amorphous In-Ga-Zn-O (In:Ga:Zn = 1:3:2), O atom (of those within 4 Å) whose 1s level changes most at an O vacancy (charge +2) by r2SCAN with half a core hole (remark: such values missed their lab check; a learned potential made the glass; some sites include a lasting rearrangement of the glass) => O K-edge XAS centroid (528–548 eV, 1 eV broadening, calibrated to the measured ZnO peak, averaged over the 3 O sites bonded to 1 In, 1 Ga and 1 Zn) 538.62 eV, O K-edge XAS centroid (528–548 eV, 1 eV broadening, calibrated to the measured ZnO peak, averaged over the 3 O sites bonded to 1 In, 1 Ga and 2 Zn) 538.76 eV, average defect-induced shift in the oxygen K-edge absorption onset over 33 sites, each referenced to the same atom without the defect -0.19 eV, ΔE_onset (O K-edge XAS, same atom with defect minus without, min over 33 sites) -1.20 eV, highest value over 33 sites of the oxygen K-edge X-ray absorption onset shift, referenced to the same atom without the defect 0.75 eV, SD (1σ) of the shift in O K-edge XANES onset energy over 33 sites 0.53 eV
amorphous In-Zn-O with In:Zn = 1:1, O atom (of those within 4 Å) whose 1s level changes most at an O vacancy (charge +2) by r2SCAN with a full core hole (remark: such values missed their lab check; a learned potential made the glass; some sites aren't minima in HSE06; some sites include a lasting rearrangement of the glass) => E_centroid (O K-edge XAS, 528–548 eV, 1 eV broadening, calibrated to expt. ZnO peak, avg. of the 9 sites bonded to 2 In + 2 Zn) 538.28 eV, spectral center of mass of the oxygen K-edge XAS within 528–548 eV, after 1 eV broadening and alignment to the measured ZnO peak, mean over the 4 oxygen sites 3-fold coordinated by indium 538.21 eV, E_centroid (O K-edge XAS, 528–548 eV, 1 eV broadening, calibrated to expt. ZnO peak, avg. of the 8 sites bonded to 3 In + 1 Zn) 538.15 eV, E_centroid (O K-edge XAS, 528–548 eV, 1 eV broadening, calibrated to expt. ZnO peak, avg. of the 6 sites bonded to 1 In + 3 Zn) 538.58 eV, average defect-induced shift in the oxygen K-edge absorption onset over 32 sites, each referenced to the same atom without the defect -0.19 eV, ΔE_onset (O K-edge XAS, same atom with defect minus without, min over 32 sites) -1.15 eV